Fe5 Pd1 Pt6 [Cmmm, no. 65] (spin-polarized, FM) was studied in GAM, where its density of states within about 0.4 eV of the Fermi level equals 0.760 states/eV per atom, its spin polarisation near the Fermi level equals -54.53 % and its largest spin moment on one atom equals 3.215 μB.
Within evGW0+BSE, F8 Na3 Ta1 [C2/c, no. 15] (at 6 GPa) is found to have a binding energy of the lowest direct exciton of 3.291 eV, an energy of the lowest bright exciton of 8.171 eV and a refractive index at 589 nm with excitons of 1.467.